crystal & space group & case & functional & lattice thermal conductivity [W m⁻¹ K⁻¹] & isotopically pure lattice thermal conductivity [W m⁻¹ K⁻¹] & phonon thermal conductivity κ$_{ph}$ in grains of size 100 nm [W m⁻¹ K⁻¹] & phonon thermal diffusivity [mm²/s] & constant-volume heat capacity [MJ/(m³ K)] & heat-capacity-weighted mean anharmonic linewidth relative to frequency (%) \\
\hline
monoclinic NiCuF$_4$ & P2$_1$/c & at a temperature of 300 K & r2SCAN+U & 6.3 & 6.3 & 5.0 & 2.0 & 3.13 & 2.4 \\